Computed values

[DFT-r2SCAN] Ca5 Mn1 P4 [#8]: root-mean-square displacement of Ca along one axis at 0 K = 0.055 Å, root-mean-square displacement of Mn along one axis at 0 K = 0.048 Å, root-mean-square displacement of P along one axis at 0 K = 0.055 Å